{"compound": "gas-phase dissociative electron attachment e⁻ + SiMe2(OSiMe3) → SiMe(OSiMe3)⁻ + CH3", "method": "B2GP-PLYP-D3(BJ)//ωB97X-D3(BJ)", "remark": "not checked against measurements", "thermodynamic threshold energy at 0 K [eV]": 2.13}